Computed values

SnCa3Se4 (space group P4/mmm), (110) surface plane, 14.7 Å film by HSE06 => computed min. direct gap 1.128 eV
HfTiIr4Zn2 (space group P4/mmm) by HSE12s (remark: doubtful) => N(E) within ~0.4 eV of EF 0.094 states/eV per atom
GaIn6P4As3 (space group Cm), neutral lithium interstitial defect, 28-atom cell by r2SCAN => max. displacement of host atoms 0.085 Å
InRh4Sr2As3 (space group C222), platinum substitutional on rhodium (site 2 of 3), 1 in 12 by HSE06 => substitution energy 0.50 eV
RhCsSe2 (space group R3m), (11-20) surface plane, 7.8 Å film by MS-PBEl (remark: doubtful: it includes the strain energy of another functional's geometry) => γ_surf 0.32 J m-2
Cu4Ag5 (space group Fmm2) by HSE12 => N(E) within ~0.2 eV of EF 0.200 states/eV per atom
MgCdZn2S4 (space group Cm) by evGW@r²SCAN => computed band gap 3.33 eV
BiZrY (space group I4/mmm), antimony substitutional on bismuth, 1 in 10 by PET-OMat-S (machine-learned potential) => substitution energy -0.79 eV
AlCuCr (space group P4/nmm), (110) surface plane, 8.3 Å film by HSE12s => N(E) within ~0.2 eV of EF 0.418 states/eV per atom
FrAsH (space group C2/m) by PBEsol => θD from the mean sound velocity 111.5 K
AlCuAg (space group P2_1/m), (010) surface plane, 11.0 Å film by PBEsol (remark: doubtful) => E_vac − EF 4.72 eV
SnZnCa (space group Pnma), (001) surface plane, 11.9 Å film by AM05 => computed band gap 0.00 eV
Sn2La2Sr (space group P4/mbm), (100) surface plane, 13.5 Å film by HSE06 => E_vac − EF 3.55 eV
SnS (space group Cmc21) by HISS => computed band gap 1.58 eV [measured: SnS (orthorhombic, Pnma): band gap 1.08 eV (single crystal, 300 K, indirect, optical absorption)]
AgMgRbTe2 (space group I-4m2), (100) surface plane, 6.7 Å film by HISS+SOC (remark: doubtful: it includes the strain energy of another functional's geometry) => γ_surf 0.45 J m-2
Rh6MnSc (space group Pmmm), neutral scandium-on-manganese antisite, 32-atom cell by HSE06 => M_tot per cell 4.352 Bohr magnetons, largest on-site spin moment 4.252 Bohr magnetons